We ran r2SCAN on HSE06 geometries on the lanthanum–zinc complex (La_Al–Zn_Al) in α-Al2O3 in R-3c (q = 0, S = 1/2, approximately C1 symmetry) and found that its net spin on all the Al atoms is -0.01 electrons, its net spin on all the La atoms is 0.03 electrons, its net spin on all the O atoms is 0.97 electrons and its net spin on all the Zn atoms is 0.01 electrons.